Calculated properties

rev-vdW-DF2 predicts that trigonal ZnCd2SnO5 (space group P3m1, no. 156) (remark: doubtful) has a density of states within about 0.2 eV of the Fermi level of 0.211 states/eV per atom.

PBE gives monoclinic LaAsP2 (space group C2/m, no. 12) ((010)-plane biaxial strain: +3%, cell clamped out of plane) a density of states within about 0.2 eV of the Fermi level of 0.473 states/eV per atom, an energy relative to the unstrained cell of 19.40 meV/atom and a mean in-plane stress, positive in tension of 4.306 GPa.

PBEsol gives rhombohedral Li4Au2GaPb (space group R3m, no. 160) (under biaxial strain of -3% in the (10-10) plane) a density of states within about 0.2 eV of the Fermi level of 0.280 states/eV per atom.

r2SCAN+rVV10 predicts that cubic NiAuCuAl (space group F-43m, no. 216) has a density of states within about 0.2 eV of the Fermi level of 0.420 states/eV per atom and a mean Fermi velocity of 8.181 10⁵ m/s.

LDA gives trigonal SnPt2Se6 (space group P-3m1, no. 164) (under biaxial strain of +2% in the (0001) plane) a density of states within about 0.2 eV of the Fermi level of 0.163 states/eV per atom.

PBE+D3(BJ) predicts that orthorhombic Cd3In (space group Immm, no. 71) (ε_[100] = +1.6%, uniaxial) has a density of states within about 0.2 eV of the Fermi level of 0.356 states/eV per atom and a uniaxial stress, positive in tension of 0.739 GPa.

PBE gives cubic In3Bi (space group Fm-3m, no. 225) a density of states within about 0.2 eV of the Fermi level of 0.530 states/eV per atom.

PBEsol predicts that orthorhombic FeCo3PtNi3 (space group Pmm2, no. 25) has a density of states within about 0.2 eV of the Fermi level of 1.022 states/eV per atom, a spin polarisation near the Fermi level of -67.01 % and a largest spin moment on one atom of 2.511 μB.

r2SCAN predicts that orthorhombic MgAg2 (space group Immm, no. 71) (ε_[001] = -2.25%, uniaxial) has a density of states within about 0.2 eV of the Fermi level of 0.282 states/eV per atom, a mean Fermi velocity of 13.08 10⁵ m/s, an energy relative to the unstrained cell of 1.394 meV/atom and a uniaxial stress, positive in tension of -1.291 GPa.

PBE predicts that Ti2Ni2GeSi3 (space group Pm) (+3% biaxial strain in the (001) plane) has a density of states within about 0.2 eV of the Fermi level of 0.659 states/eV per atom, an energy relative to the unstrained cell of 14.24 meV/atom and a mean in-plane stress, positive in tension of 5.117 GPa.

PBE predicts that tetragonal PbCaNb2O6 (space group P4/mmm, no. 123) has a density of states within about 0.2 eV of the Fermi level of 0.334 states/eV per atom.

LDA gives cubic Ru3Ge (space group Pm-3m, no. 221) (in the Fe3Ge lattice) a density of states within about 0.2 eV of the Fermi level of 1.275 states/eV per atom and a mean Fermi velocity of 3.338 10⁵ m/s.

r2SCAN gives tetragonal Ba2BiNbO6 (space group P4/mmm, no. 123) (under an applied pressure of 7.5 GPa) a density of states within about 0.2 eV of the Fermi level of 0.129 states/eV per atom.

PBEsol gives trigonal Bi2SbTe3 (space group P-3m1, no. 164) (remark: doubtful) a density of states within about 0.2 eV of the Fermi level of 0.562 states/eV per atom.

optB86b-vdW gives W2C (space group P-31m) a density of states within about 0.2 eV of the Fermi level of 0.582 states/eV per atom.

rVV10 gives TaPtS2Se2 (space group C2/m) a density of states within about 0.2 eV of the Fermi level of 0.549 states/eV per atom.

LDA gives cubic iron(III) phosphide (space group F-43m, no. 216) a density of states within about 0.2 eV of the Fermi level of 0.663 states/eV per atom and a mean Fermi velocity of 4.065 10⁵ m/s.

r2SCAN predicts that monoclinic Ir5CoSi2Ge (space group Pm, no. 6) has a density of states within about 0.2 eV of the Fermi level of 0.531 states/eV per atom, a spin polarisation near the Fermi level of 8.11 % and a largest spin moment on one atom of 1.441 μB.

revPBE gives orthorhombic RuFe5Pt2 (space group Cmmm, no. 65) (sheared by +0.75% between the [100] and [010] axes) a density of states within about 0.2 eV of the Fermi level of 1.303 states/eV per atom, a spin polarisation near the Fermi level of -13.98 % and a largest spin moment on one atom of 2.829 μB.

PBE gives LaAlRu (space group Imma) (+1.5% biaxial strain in the (001) plane) a density of states within about 0.2 eV of the Fermi level of 0.646 states/eV per atom, an energy relative to the unstrained cell of 2.877 meV/atom and a mean in-plane stress, positive in tension of 1.657 GPa.

PBEsol gives orthorhombic Ag2CuSn (space group Pmm2, no. 25) (sheared by +3% between the [001] and [100] axes) a density of states within about 0.2 eV of the Fermi level of 0.259 states/eV per atom, an energy relative to the unstrained cell of 1.433 meV/atom and a shear stress of 0.931 GPa.

r2SCAN predicts that rhombohedral RuNiGe4 (space group R-3m, no. 166) (under biaxial strain of -1% in the (10-10) plane) has a density of states within about 0.2 eV of the Fermi level of 0.432 states/eV per atom, an energy relative to the unstrained cell of 1.469 meV/atom and a mean in-plane stress, positive in tension of -1.299 GPa.

r2SCAN gives trigonal C5Si3 (space group P3m1, no. 156) a density of states within about 0.2 eV of the Fermi level of 0.166 states/eV per atom.

rSCAN predicts that cubic YZn3 (space group Fm-3m, no. 225) (under an applied pressure of 3 GPa) has a density of states within about 0.2 eV of the Fermi level of 0.249 states/eV per atom and a mean Fermi velocity of 9.833 10⁵ m/s.

PBEsol gives VNbO4 (space group Cmmm) (on the lattice of TaNbO4) a density of states within about 0.2 eV of the Fermi level of 0.530 states/eV per atom, a spin polarisation near the Fermi level of 78.04 % and a largest spin moment on one atom of 1.433 μB.

PBE predicts that Nb3V2CN4 (space group Amm2) (+4.5% biaxial strain in the (010) plane) has a density of states within about 0.2 eV of the Fermi level of 0.428 states/eV per atom.

PBE predicts that trigonal Mo3IrCuAl3 (space group P3m1, no. 156) has a density of states within about 0.2 eV of the Fermi level of 0.540 states/eV per atom.

PBEsol gives tetragonal TiSnS4 (space group P-4m2, no. 115) (in the HfSnS4 lattice) (remark: doubtful) a density of states within about 0.2 eV of the Fermi level of 0.119 states/eV per atom.

RPBE predicts that a sheet of ZrSnSe4 (uniaxially strained in-plane by +1.2%, normal to a shortest lattice vector) has a density of states within about 0.2 eV of the Fermi level of 0.226 states/eV per atom, an energy relative to the unstrained cell of 0.627 meV/atom and a uniaxial stress, positive in tension of 0.518 N/m.

MS2 predicts that monoclinic TiMoS5 (space group Pm, no. 6) (in the HfMoS5 lattice) (remark: doubtful) has a density of states within about 0.2 eV of the Fermi level of 0.349 states/eV per atom.

PBE predicts that BaTiGe (space group P4/nmm) (-0.8% biaxial strain in the (001) plane) has a density of states within about 0.2 eV of the Fermi level of 1.417 states/eV per atom, an energy relative to the unstrained cell of 1.043 meV/atom and a mean in-plane stress, positive in tension of -0.568 GPa.

r2SCAN gives tetragonal K4Cd2CS2 (space group P4/mmm, no. 123) a density of states within about 0.2 eV of the Fermi level of 0.457 states/eV per atom.